HSE06 ΔSCF run on pseudomorphic In0.5Ga0.5As layer on an InP(001) substrate, mean line of the regular In atoms inside the InP in a stack (remark: one small model of the interface; the alloy is an ordered stand-in; includes this model's interface dipole) finished: offset of the In0.5Ga0.5As-VBM-referenced In 3d binding energy from the vacuum-referenced value for InCl3 vapor = -9.35 eV
r²SCAN ΔSCF on HSE06 geometries run on amorphous Al2O3 on amorphous InGaZnO4, mean line of the regular In atoms inside the amorphous InGaZnO4 in a stack (remark: one small model of the interface) finished: In 3d binding energy measured from the amorphous InGaZnO4 valence-band maximum minus that of gaseous InCl3 measured from the vacuum level = -10.32 eV
HSE06 ΔSCF run on Al2O3/In0.5Ga0.5As(110) stack, mean line of the regular In atoms inside the In0.5Ga0.5As in a stack (remark: one small model of the interface; the alloy is an ordered stand-in) finished: offset of the In0.5Ga0.5As-VBM-referenced In 3d binding energy from the vacuum-referenced value for InCl3 vapor = -9.48 eV
HSE06 ΔSCF run on non-crystalline HfO2 layer over a non-crystalline InGaZn4O7 underlayer, mean line of the regular In atoms inside the amorphous InGaZn4O7 in a stack (remark: one small model of the interface) finished: In 3d binding energy measured from the amorphous InGaZn4O7 valence-band maximum minus that of gaseous InCl3 measured from the vacuum level = -11.06 eV